Simulation summary

r²SCAN+rVV10 gives tetragonal SrTiO$_3$(001) in a reconstructed, hydroxylated SrO-terminated form with OH shared between two Sr and lattice OH, after Cl substitution of 0.8 OH nm⁻² (periodic surface cell, 1.21 nm² in area) (remark: from a provisional projection) a mean Cl-Sr ICOHP (added Cl bonded to 2 Sr) of -0.95 eV and a mean Cl-Sr bond order ICOBI (added Cl bonded to 2 Sr) of 0.14.